Mg5Sc3 (space group I4/mmm), neutral Mg vacancy (next to 8 Mg), 32-atom cell | DFT (r2SCAN) | electronic density of states near the Fermi level (within about 0.4 eV) 0.862 states/eV per atom
CoCl3, sheet | hybrid DFT (HSE06) | ionization potential 8.36 eV
BaInCrF₆ (space group P3m1, #156), neutral native indium interstitial, 54-site supercell | DFT (r2SCAN) | net magnetic moment of the simulation cell (spin only) 19 μ_B | largest on-site spin moment 3.078 μ_B
Ca5N2SeS (space group Cm) | DFT-LDA (remark: doubtful: it includes the strain energy of another functional's geometry) | energy relative to the composition-weighted average of Ca₅N₂Se₂ and Ca₅N₂S₂ in their C2/m forms 2.655 meV atom⁻¹
PtAgF₄ (space group Fmmm, #69), iridium-for-platinum substitution, sublattice concentration 1/4 | SOGGA | electronic density of states near the Fermi level (within about 0.4 eV) 0.921 states/eV per atom | spin polarisation in the vicinity of the Fermi level -12.39 % | net magnetic moment of the simulation cell (spin only) 2.325 μ_B | largest on-site spin moment 1.676 μ_B
ordered LaZn₂In₀.₅Ga₁.₅ (space group P4̄m2, #115), neutral native zinc interstitial, 30 atoms per supercell, pure elements as reference | hybrid DFT (HSE06) (remark: doubtful: it includes the strain energy of another functional's geometry) | energy of formation 2.43 eV
CoPt₃(110) (space group Pmmm, #47), 4.4 Å thin film | hybrid DFT (HSE06) | E_vac − EF 5.35 eV
InGa2Al2Sb5 (space group Cm), (010) surface, 8.8 Å film | optPBE-vdW | ionization potential 4.86 eV
Cu₃Nb₂O₈(010) (space group P1̄, #2), 9.6 Å thin film | DFT (PBEsol) (remark: not the ground state; doubtful) | γ_surf 2.14 J/m2
Mn₃Co₂Te₆ (space group R3̄, #148) | DFT (r2SCAN) (remark: doubtful) | stiffness matrix element C44 28.59 GPa | highest Gamma-point phonon wavenumber of the calculated cell 178.9 1/cm | Poisson's ratio (Voigt–Reuss–Hill average) 0.310 | longitudinal wave velocity of the polycrystalline aggregate 3.686 km s⁻¹ | S-wave velocity of the polycrystalline material 1.936 km s⁻¹ | ΘD (elastic) 226.8 K
Ge4SSe3, Te substituting for Se (site 1 of 2) in a sheet, 8.33% Te | hybrid DFT (HSE06) | electron affinity χ 3.04 eV
ScZrZn2 (space group P4/mmm) | r2SCAN+SOC | cell volume per atom 18.4 Å³/atom